Calculated properties

Cu₂₁Mn₃Si₃O₃₂P₅ (P3), temperature: 300 | self-consistent phonons (a learned potential corrected by r²SCAN, on DFT's structure as the potential relaxed it when warm) | minimum static SCPH frequency in the supercell at 300 K with a machine-learned potential corrected to r2SCAN: 17 cm-1 | lowest static phonon frequency among unit-cell-doubling modes at 300 K from SCPH using an r²SCAN-corrected interatomic potential: 26 cm-1 | static-limit frequency of the softest q = 0 optical phonon at 300 K from SCPH with a machine-learned force field corrected to r²SCAN: 24 cm-1 | lowest optical phonon frequency at q = 0 in the static limit, if the mode is polar, at 300 K from SCPH with a machine-learned potential corrected to r2SCAN: 24 cm-1 | lattice anharmonicity σ for thermal plus zero-point displacements at 300 K by SCPH with an r2SCAN-corrected machine-learning force field: 0.26 | mean atomic volume at 300 K by SCPH with an r²SCAN-corrected machine-learned force field: 11.82 Å³/atom